Simulation summary

ordered Si₀.₅Ge₀.₅ (Imm2); GGA-PBEsol; lowest optical phonon at the zone centre (negative if imaginary): 94.57 cm⁻¹